[PET-OMAD-S (machine-learned potential)] rhombohedral Ba2AgSi (R3m, no. 160): volume per atom = 40 Å3/atom
[PBEsol+DMFT] tetragonal Ti2ZnGe (I4/mmm, no. 139): largest paramagnetic-state d-shell local moment at long times = 0.269 μB, max. instantaneous d moment = 1.675 μB, quasi-particle mass in units of the bare band mass = 1.285
[LC-ωPBE] monoclinic Cu2CdGeS3Se (Cm, no. 8): θD^el = 309.8 K
[SevenNet-l3i5 (machine-learned potential)] monoclinic MgPbHg2S4 (Cm, no. 8): E_form = -0.5 eV atom⁻¹
[PBEsol] orthorhombic AlBSb2 (Pmn2_1, no. 31) (remark: without LO-TO splitting): highest-frequency Γ mode without LO–TO splitting = 534 cm⁻¹
[r²SCAN] orthorhombic HfSeH2 (Pmn2_1, no. 31), +2% uniaxial strain along [100], other dimensions held: average distance from each atom to its closest neighbor = 2.140 Å, distance from hydrogen to the closest atom in its first coordination shell = 1.999 Å, first-shell H bond distance (max.) = 2.198 Å
[r²SCAN] MgCdS2 (R3m), -1.5% biaxial strain in the (0001) plane: elastic strain energy = 3.806 meV atom⁻¹, average in-plane stress (tensile positive) = -1.607 GPa
[r2SCAN+rVV10] TiCo2Ni (P4/mmm) (remark: doubtful): E_form = -0.3 eV atom⁻¹
[PBEsol] orthorhombic Pb3S2Se (Immm, no. 71): softest optical mode frequency at q = 0 (negative if unstable) = 31.85 cm⁻¹, directionally averaged lattice thermal conductivity κL at 300 K = 1.323 W/m·K, orientation-averaged phonon thermal conductivity at 300 K for isotopically pure material = 1.326 W/m·K
[PBEsol+D3(BJ)+SOC] orthorhombic SiH3Cl (silyl chloride) (Cmc2_1, no. 36), at 4 GPa: volume per atom = 11 Å3/atom
[HSE06] monoclinic Cd5ZnTeS3Se2 (Cm, no. 8): volume per atom = 27 Å3/atom
[PET-MAD-S 1.6 (machine-learned potential)] Ca3SnF2 (Cmcm), +0.8% biaxial strain in the (001) plane: elastic strain energy = 0.792 meV atom⁻¹, average in-plane stress (tensile positive) = 0.649 GPa